1. amorphous SiO2 with a surface OH density of 4.1 nm⁻², band of the bend of OH bonded to Si (mixed with the Si-O stretch of OH bonded to Si; motion of the slab's own bonds; the lower in wavenumber of 2 such; one mode per cell) at the reacting site before the step O-H* + SiPh(OMe)3 → O-SiPh(OMe)2* + MeOH, 1.5 nm² cell: r²SCAN+rVV10 (remark: not checked against measurements; one small patch, and a learned potential made the glass; less sure, as it couples to atoms that were held) infrared intensity (per cell, field normal to the surface) 20 km/mol
2. otherwise H-covered Si(001)-2×1, with its top layer of Ge, band of the scissor of BH2 bonded to two Ge (one mode per cell) at the reacting site after the step B2H6(g) → BH3* + BH3(g) (at the two atoms of one dimer (bare Ge and bare Ge)), 2.4 nm² cell: GGA-PBEsol (remark: not checked against measurements; the product may have lower forms; rough, from few k-points) infrared intensity (per cell, summed over both in-plane directions) 0.0 km/mol
3. β-Si3N4(0001) with 6.0 NH2/nm² and 6.0 NH/nm², band of the rock of CH3 bonded to C (the 2nd highest in wavenumber of 3 such; 2 modes per cell) at the reacting site after the step N-H* + Hf(NEtMe)4 → N-Hf(NEtMe)3* + HNEtMe, 1.5 nm² cell: GGA-PBEsol (remark: not checked against measurements; the product may have lower forms; rough, from few k-points) infrared intensity (per cell, summed over both in-plane directions) 61 km/mol